Calculated properties

LDA on r2SCAN+rVV10 geometries predicts that an m-Hf0.5Zr0.5O2 (111) slab in vacuum (P21/c, 6 cation layers) (Hf and Zr in alternate planes, bare, doped with 2 La for Hf and 1 O vacancy per 49 Å² cell, dopants in the outermost cation layer) (remark: the same calculation in r2SCAN+rVV10 missed its lab check) has an E_seg vs. slab center (negative favors segregation) of -1.616 eV per La.
PBEsol on HSE06 geometries gives a N–In defect pair (N(O)–In(Hf)) in monoclinic HfO2 [P21/c] (charge +1, spin 1/2, on the O site with 3 Hf at a mean 2.08 Å, about C1 symmetry, nucleus: In with 6 O at 2.09 to 2.31 Å, part of the defect, 3.1 Å from the atom with the most spin) a ¹¹⁵In nuclear quadrupole coupling constant of 180 MHz and a local spin population from Voronoi analysis of 0.000 electrons.
r2SCAN predicts that an H atom (neighbours Ga at 1.72 Å (which has 3 O), Ga at 1.74 Å (4 O); nearest O at 2.69 and 2.82 Å) at an O vacancy holding one H (charge 0; as H on metal; the missing O was bonded to 2 Ga and 1 Zn; nearest metals Ga at 1.8 Å, Ga at 1.9 Å, Zn at 3.3 Å, Ga at 3.3 Å and Ga at 3.3 Å) in amorphous Ga-Zn oxide (Ga:Zn = 2:1) (remark: not checked against measurements; a learned potential made the glass; the structure isn't a minimum in HSE06; it may ionize in a larger cell; this form is never the stable one in HSE06) has a Fermi contact term of the ¹H hyperfine interaction of 9.9 MHz, an A_min(¹H) (hyperfine principal value of smallest magnitude) of 8.0 MHz, a middle eigenvalue of the ¹H hyperfine matrix (ordered by magnitude) of 8.2 MHz and an A_max(¹H) (hyperfine principal value of largest magnitude) of 13.6 MHz.
r2SCAN predicts that diffusion of the pair of substitutional Co and a vacancy on Al sites along the Σ3 (111)[1-10] symmetric tilt grain boundary in CsCl-type RhAl (remark: not checked against measurements) has a defect segregation energy with respect to bulk RhAl (negative = bound) of -0.87 eV.
HSE06-D3(BJ)//r2SCAN+rVV10 predicts that the reaction I* + H* → HI(g) (recombinative desorption) at an adatom and the nearest rest atom (Si-I and Si-H) on otherwise clean Si(111)-2×2 with adatoms (1.54 nm² cell) (remark: not checked against measurements) has a ΔE_rxn (separated products) of 2.86 eV.
r2SCAN predicts that a Zn atom (bonded to 4 O; 3.80 Å from the defect) at interstitial H (charge -1; as a hydroxyl; nearest metals Zn at 2.5 Å, Zn at 2.6 Å, Zn at 2.7 Å, In at 2.9 Å and Zn at 3.2 Å) in amorphous InZnO_x (In/Zn = 1/1) (remark: not checked against measurements; a learned potential made the glass; it may ionize in a larger cell; metals trap two of the electrons, and in HSE06 such forms are almost never as stable as charge +1; without the cell's charged background, about 0.2 eV higher per unit of positive charge; with the core hole its sign may differ) has a ΔE_B(Zn 1s, initial state) with respect to the pristine-film Zn average of 0.36 eV and a defect-induced initial-state shift in the Zn 1s binding energy of the same atom of 0.01 eV.
rev-vdW-DF2 predicts that the surface reaction TiCl(ads) + H(ads) → Ti(ads) + HCl(ads) on Ti5Si3(0001), Si/Ti-terminated (remark: this method missed its lab check; the program warned about an electronic state; the path's real top is probably higher; probably too high; only an estimate, as no saddle converged) has an E_act vs. separately adsorbed reactants of 3.45 eV.
DD-PBE0 on HSE06 geometries predicts that F on O's site next to Ti on Hf's site in HfSiO4 [I41/amd] (charge 0, spin 1/2, about Cs symmetry, nucleus: Hf with 8 O at 2.11 to 2.27 Å, 3.57 Å from the atom with the most spin) has a local spin population from Voronoi analysis of 0.003 electrons.
rev-vdW-DF2 predicts that *SiF2CH3 decomposition to *CH3 + *SiF2 over the Ni/Si-terminated (010) facet of NiSi (lattice constants b < a < c) has a d(C–Si) at the transition state for the bond being cleaved of 2.06 Å, an abs(ν_imag) at the TS, rigid slab of 155 cm⁻¹, a net Bader charge on the adsorbate in the activated complex of -0.17 e and a ZPE correction to E_a,fwd of -0.04 eV.
r2SCAN on HSE06 geometries predicts that vanadium (V, which isn't a vacancy) on Ge's site in rutile GeO2 [P42/mnm] (charge -1, spin 1, about D2h symmetry, nucleus: Ge with 6 O at 1.84 to 1.93 Å, 2.87 Å from the atom with the most spin, mean of 2 alike) has a germanium-73 quadrupole coupling constant (QCC) of -23.5 MHz and a local spin population from Voronoi analysis of 0.010 electrons.
binary-encounter-Bethe (BEB) theory on G0W0 levels//ωB97X-D3(BJ) predicts that gaseous AlH3(C2H4) (name: (ethylene)trihydridoaluminium) (remark: not checked against measurements) has an electron energy at which the ionization cross section peaks of 63 eV.
r2SCAN predicts that an In atom (bonded to 6 O; 3.56 Å from the defect) at an O vacancy holding two H (charge +2; as one H on metal and a hydroxyl; the missing O was bonded to 2 In and 1 Ga; nearest metals Ga at 1.8 Å, In at 2.0 Å, In at 2.3 Å, In at 3.2 Å and In at 3.5 Å) in amorphous In-Ga-Zn-O (In:Ga:Zn = 10:1:1) (remark: such values missed their lab check, which had only other elements; a learned potential made the glass) has a ¹¹⁵In nuclear quadrupole coupling constant (C_Q) of 159 MHz and an asymmetry η_Q of the quadrupole coupling tensor of 0.85.